Calculated properties

1. a C dangling bond (backed by three Si, a C adatom over a second-layer C) with B in place of the C near the interface of SiO2 on the polar faces of 4H-SiC, 0.4 Å into the amorphous SiO2 from interface 1, the Si face, (0001), of 4H-SiC against SiO2: TASK (remark: one site in one model; one charge is only metastable; the same calculation in HSE06 missed its lab check) thermodynamic transition level ε(+2/+1) relative to the 4H-SiC valence band maximum -0.58 eV, thermodynamic transition level ε(+2/0) relative to the 4H-SiC valence band maximum -0.46 eV, thermodynamic transition level ε(+1/0) relative to the 4H-SiC valence band maximum -0.34 eV, thermodynamic transition level ε(0/-1) relative to the 4H-SiC valence band maximum 3.58 eV
2. a Si dangling bond (backed by three C) with P in place of the Si near the interface of Al2O3 on 4H-SiC(0001), 0.9 Å into the 4H-SiC from interface 1, the Si face, (0001), of 4H-SiC against Al2O3: HISS (remark: one site in one model; the same calculation in HSE06 missed its lab check) thermodynamic transition level ε(+2/+1) relative to the 4H-SiC valence band maximum 0.12 eV, thermodynamic transition level ε(+1/0) relative to the 4H-SiC valence band maximum 0.99 eV